First-principles data

[r2SCAN meta-GGA] TiAlN2 (I41/amd), P trapped at a vacancy of Al (remark: not checked against measurements; the small cell strains the interstitial, raising its energy; the lone vacancy reconstructs, with one Ti atom moved from its own site to a site of Al): log10 of the vacancies per host atom needed to trap half of the P (100 °C) = -49.4, log10 of the vacancies per host atom needed to trap half of the P (400 °C) = -27.6, log10 of the vacancies per host atom needed to trap half of the P (800 °C) = -17.4
[r2SCAN+rVV10 on rescaled r2SCAN geometries] Mo3Al (Pm-3n), bound P–vacancy pair, with the vacancy on the Al site, (remark: not checked against measurements): log10 of the vacancies per host atom needed to trap half of the P (100 °C) = -110.4, log10 of the vacancies per host atom needed to trap half of the P (400 °C) = -61.3, log10 of the vacancies per host atom needed to trap half of the P (800 °C) = -38.5
[r2SCAN+rVV10 on rescaled r2SCAN geometries] Ta (Im-3m), bound vacancy–phosphorus pair (remark: not checked against measurements): log10 of the vacancies per host atom needed to trap half of the P (100 °C) = -54.5, log10 of the vacancies per host atom needed to trap half of the P (400 °C) = -30.6, log10 of the vacancies per host atom needed to trap half of the P (800 °C) = -19.5
[PBEsol on rescaled r2SCAN geometries] TiSi (Pnma), bound P–vacancy pair, with the vacancy on the Ti site, (remark: not checked against measurements): log10 of the vacancies per host atom needed to trap half of the P (100 °C) = -40.3, log10 of the vacancies per host atom needed to trap half of the P (400 °C) = -22.5, log10 of the vacancies per host atom needed to trap half of the P (800 °C) = -14.3